Calculated properties

crystal & space group & functional & shear sound speed (polycrystalline) [km/s] & Debye temperature from elastic wave velocities [K] \\
\hline
Fe3Co8NiPd & Cm & SevenNet-0 (machine-learned potential) & 2.670 & 397.3 \\